DFT results

We ran DFT (r2SCAN) on ZnNi2RuSc4 (R-3m) and found that its calculated electronic band gap is 0.00 eV. When NiCoFe5 (R3m) is calculated with DFT (PBEsol) (remark: doubtful), the cell length a is 2.424 angstrom, the c is 41.87 angstrom, the mass per unit volume is 9.277 g/cm³ and the average distance from each atom to its closest neighbor is 2.420 angstrom. We ran HSE06+D3 on Ga3Se2S (P3m1) (biaxially strained by -0.75% in the (0001) plane) and found that its calculated smallest direct gap is 2.184 eV, its direction-averaged hole mass m_h (harmonic mean) is 0.442 mₑ, its strain energy is 1.176 meV per atom and its avg. in-plane stress (+ = tension) is -0.965 GPa. When ZnCo2Sc3 (P4/mmm) (magnetic ordering: ferromagnetic) is calculated with DFT (PBEsol), the cell length a is 3.109 angstrom, the c is 9.734 angstrom, the mass per unit volume is 5.614 g/cm³ and the average distance from each atom to its closest neighbor is 2.695 angstrom. We ran DFT (r2SCAN) on C15 W2Hf (Fd-3m) and found that its mass per unit volume is 16.61 g/cm³, its average distance from each atom to its closest neighbor is 2.837 angstrom, its cell length a is 7.587 angstrom and its mean bond length between the Hf site and its 16 nearest neighbours is 3.180 angstrom. Experimentally, W2Hf (Fd-3m) has a density of 16.8 g/cm³ (approximate) and a = 7.594 Å (MgCu2 type). When Al2CoIr2FeTa2 (P-4m2) is calculated with AM05 (remark: doubtful: it includes the strain energy of another functional's geometry), the ΔH_f is -0.57 eV atom⁻¹. We ran DFT (PBEsol) on LuZn2SbO6 (C2/m) and found that its ΔH_f is -1.98 eV atom⁻¹. When HgMg2Se2Te (Cmc21) is calculated with DFT (PBEsol), the ΔH_f is -0.79 eV atom⁻¹. We ran PET-OMat-S (machine-learned potential) on Pt2Ca3Sr2 (C2/m) and found that its minimum optical phonon frequency ω_min at the Γ point (imaginary modes negative) is 49.41 cm^-1. We ran SevenNet-l3i5 (machine-learned potential) on SrSnN2O8 (C2/m) and found that its Hill shear modulus is 28.95 GPa, its Young's modulus E in the Hill approximation is 76.92 GPa, its ν_H is 0.329, its speed of sound (longitudinal, polycrystalline) is 5.328 km s⁻¹, its transverse elastic wave velocity in the polycrystal is 2.693 km s⁻¹ and its Debye temperature Θ_D from the average sound velocity is 386.7 K. We ran WC on SrAsH (R3m) (biaxially strained by +1.5% in the (0001) plane) and found that its onset of the high-absorption region (α ≥ 10/μm) is 1.806 eV, its reflectance R at λ = 589 nm is 32.77 %, its RI at 589 nm is 3.463, its imaginary part of the refractive index at 589 nm is 0.828, its RI at 193 nm is 1.493 and its imaginary part of the refractive index at 193 nm is 1.927. We ran DFT (PBEsol) on NiRu6Fe2Sc3 (R-3m) (keeping the Sc3Fe2Co6Ni lattice) and found that its magnetization M is 0.24 μ_B/atom.